1. Ca4SiIBr3 (#215): PBE0@PBE computed smallest direct gap 1.730 eV
2. BiSb3SeTe5 (#160), +0.75% uniaxial strain along [001]: PBE+D3(BJ) computed smallest direct gap 0.178 eV
3. Mg2GeZnO4 (P4mm): SevenNet-l3i5 (machine-learned potential) lowest optical phonon at the zone centre (negative if imaginary) 61.66 cm⁻¹
4. Na2Si2O5 (sodium disilicate) (#123), +0.5% biaxial strain in the (100) plane: r2SCAN meta-GGA energy relative to the unstrained cell -0.197 meV/atom, mean in-plane stress, positive in tension -0.848 GPa